Mn8V3CrIr4 (Pm-3m) was studied in PBEsol (remark: doubtful), where its V/N equals 12.8 A^3/atom.